silver tricyanomethanide (space group Ima2, No. 46), C-site B (BC) (site 3 of 3), 1/32 substitution | HSE06+D3(BJ) (remark: doubtful: the cell isn't fully relaxed) | calculated widest gap near the Fermi level: 3.729 eV | calculated gap between filled and empty levels: 0.984 eV | net spin moment of the cell: 1 μB | largest spin moment on one atom: 0.232 μB
AlAgCo₂ (space group P3m1, No. 156), (112̄0) face, film thickness 4.0 Å | r2SCAN+rVV10 (remark: doubtful: it includes the strain energy of another functional's geometry) | surface energy: 1.84 J/m²